rev-vdW-DF2 on r2SCAN+rVV10 geometries run on single Ti adatom on free-standing pristine graphene under 6% biaxial tensile strain (remark: the same calculation in r2SCAN+rVV10 missed its lab check) finished: Eb at the lowest-energy site, relative to the free atom (positive = bound) = 2.46 eV, relative energy of the permeation transition state (reference: isolated atom) = 1.86 eV
DFT-PBEsol run on anatase TiO2 with 2 Zn for Ti and 2 O vacancies in 8 formula units, lowest arrangement found, stress-free, space group P21, the ideal anatase cell's axes a ≤ b, single domain at 0 K and fixed strain (remark: the same calculation in r2SCAN+rVV10 missed its lab check; the anatase cell is probably only metastable; the anatase cell is partly reconstructed) finished: orientationally averaged static dielectric constant = 20.6, εs along a = 15.7, b-axis static k value = 25.5, static permittivity εc = 20.7
ωB97M-V/C-PCM//B3LYP-D4 with no outer waters run on reaction [Y(H2O)8]³⁺ + C5H7O2⁻ ⇌ [Y(C5H7O2)(H2O)6]²⁺ + 2 H2O in aqueous solution, ligand, in any protonation state: acetylacetonate (remark: the same calculation in ωB97M-V/SMD missed its lab check) finished: binding constant expressed as log10 K at 25 °C = 23.1
ωB97M-V//ωB97X-D3(BJ) run on gaseous GaCl2I, name: dichloroiodogallium finished: gallium 4s content of the orbital containing the added electron in the relaxed negative ion = 34 %, chlorine 3p content of the orbital containing the added electron in the relaxed negative ion = 21 %, gallium 4p content of the orbital containing the added electron in the relaxed negative ion = 20 %, iodine 5p content of the orbital containing the added electron in the relaxed negative ion = 18 %, excess-electron orbital weight outside the occupied free-atom shells (relaxed anion) = 7 %, r_rms (added-electron orbital, anion at its optimized geometry) = 2.2 Å
PBE0-D3(BJ)//ωB97X-D3(BJ) run on I⁺ fragment ion production via e⁻ + OsI4 → OsI3 + I⁺ + 2e⁻ in the gas phase (remark: not checked against measurements; includes a large, rough spin-orbit shift) finished: minimum energy thermochemically required for the reaction at 0 K = 12.62 eV
DFT-r2SCAN run on (Zn, Hf)-codoped w-Al0.67Sc0.33N with Zn on 4.17% and Hf on 4.17% of cation sites, zero stress, one Al28Sc16Hf2Zn2N48 special quasirandom structure (SQS), single-domain (remark: not checked against measurements) finished: piezoelectric tensor component e33 = 2.57 C/m2, piezoelectric tensor component e31 = -0.69 C/m2, piezoelectric tensor component e15 = -0.23 C/m2, clamped-film piezoelectric coefficient e31,f = -2.42 C/m2
DFT-HSE06 run on alpha-quartz SiO2 in P3221, interstitial Au, charge +2, spin 1/2, about C2 symmetry, nucleus: Si with 4 O at 1.59 to 1.66 Å, 3.33 Å from the atom with the most spin, mean of 2 alike finished: site spin magnetisation (Voronoi-cell integration) = -0.001 electrons, p-projected spin magnetization within the atom's PAW sphere = -0.001 electrons
DFT-PBEsol run on wolfram, substitutional sulfur (remark: this method missed its lab check) finished: P_min, lowest principal value of the elastic dipole tensor Pij (P > 0 for expansion) = -4.0 eV, P2, elastic dipole tensor eigenvalue with P1 ≤ P2 ≤ P3 (positive for expansion) = -3.4 eV, largest eigenvalue of the defect force-dipole tensor (positive when the defect expands the lattice) = -3.4 eV